First-principles data

Ta$_2$CoAu (P4mm) / DFT-r2SCAN / states at Fermi level with spin-orbit coupling 0.41 per eV per atom
RhTeS (P2$_1$3) / DFT-r2SCAN / states at Fermi level with spin-orbit coupling 0.63 per eV per atom
Y$_6$BiP$_3$S$_2$ (C2/m) / DFT-r2SCAN / states at Fermi level with spin-orbit coupling 0.29 per eV per atom
Sc$_4$NiPt$_2$Ag (R$\bar{3}$m) / DFT-r2SCAN / states at Fermi level with spin-orbit coupling 0.62 per eV per atom
BaHgSn (P6$_3$/mmc) / DFT-r2SCAN / states at Fermi level with spin-orbit coupling 0.08 per eV per atom
MgFe$_4$Pt$_5$ (P4/mmm) / DFT-r2SCAN / states at Fermi level with spin-orbit coupling 0.57 per eV per atom / cohesive energy with spin-orbit coupling 5.00 eV/atom
AgAu$_5$Sn (C2/c) / DFT-r2SCAN / states at Fermi level with spin-orbit coupling 0.26 per eV per atom
PtTeCl (P42/mmc) / r²SCAN+rVV10 / states at Fermi level with spin-orbit coupling 0.26 per eV per atom
La4IrTe3 (Cmmm) / r²SCAN+rVV10 / states at Fermi level with spin-orbit coupling 0.69 per eV per atom
HfTi$_2$Sn (Cmcm) / DFT-r2SCAN / states at Fermi level with spin-orbit coupling 0.52 per eV per atom
PuOTe (P4/nmm) / DFT-r2SCAN / states at Fermi level with spin-orbit coupling 0.46 per eV per atom
Pr$_2$Ni$_2$Sn (Immm) / DFT-r2SCAN / states at Fermi level with spin-orbit coupling 0.67 per eV per atom
WRu2Pt4 (C2/m) / DFT-r2SCAN / states at Fermi level with spin-orbit coupling 0.96 per eV per atom / cohesive energy with spin-orbit coupling 5.89 eV/atom
La$_2$AuIn (Fm$\bar{3}$m) / DFT-r2SCAN / states at Fermi level with spin-orbit coupling 0.66 per eV per atom
HfTiNbSn (P4mm) / DFT-r2SCAN / states at Fermi level with spin-orbit coupling 0.64 per eV per atom
GdPo (P$\bar{6}$m2) / r²SCAN+rVV10 / states at Fermi level with spin-orbit coupling 0.13 per eV per atom